Simulation summary

1. Zn<sub>2</sub>HfSiO<sub>6</sub> in R3: HISS elastic constant C13 152.5 GPa, elastic constant C33 299.9 GPa, elastic constant C44 120.6 GPa, Poisson's ratio (Hill average) 0.286, longitudinal speed of sound in a polycrystal 7.381 km/s, transverse speed of sound in a polycrystal 4.038 km/s
2. CaCuO<sub>2</sub> in P4/mmm, +1.8% shear strain between [001] and [100]: HSE theoretical band gap 0.0 eV; vs experiment: unstrained CaCuO2 (P4/mmm): band gap 1.5 eV
3. Ta2Co in I4/mcm, -2% biaxial strain in the (110) plane: r²SCAN energy relative to the unstrained cell 12.78 meV/atom, mean in-plane stress, positive in tension -6.728 GPa
4. Ir<sub>4</sub>ZnGa<sub>3</sub> in R-3m: r²SCAN energy of formation -0.4 eV/atom
5. YScO<sub>3</sub> (yttrium scandate) in Pmn2<sub>1</sub>: r²SCAN theoretical smallest direct gap 2.792 eV
6. Hf<sub>4</sub>GaO<sub>8</sub> in F-43m, -1% biaxial strain in the (001) plane: r²SCAN volume 15 Å³/atom
7. V5Co in Cmmm, -0.75% biaxial strain in the (001) plane: r²SCAN volume 13 Å³/atom
8. Ni<sub>8</sub>In<sub>2</sub>Sb in C2/m: GGA-PBEsol energy of formation 0.0 eV/atom